First-principles data

Task: estimate the r2SCAN meta-GGA result for a neutral missing P atom (v_P) in In3GaPSb3 [Amm2] (32-atom supercell, referenced to the pure elements).
Answer: formation enthalpy 2.5 eV

Task: estimate the DFT (PBE) result for a neutral native Cd interstitial (Cd_i) in Cd7S5Se2 [R3m] (42-atom supercell, referenced to the pure elements).
Answer: formation enthalpy 2.1 eV

Task: estimate the DFT (PBE) result for a neutral missing S atom (v_S) (site 1 of 2) in ordered TiTe0.25S0.75 [P-6m2] (32-atom supercell, referenced to the pure elements).
Answer: formation enthalpy 4.1 eV

Task: estimate the SevenNet-l3i5 (machine-learned potential) result for a neutral missing Ge atom (v_Ge) (site 3 of 5) in ordered Ge2.5Si0.5N4 [Pm] (28-atom supercell, referenced to the pure elements).
Answer: formation enthalpy 9.0 eV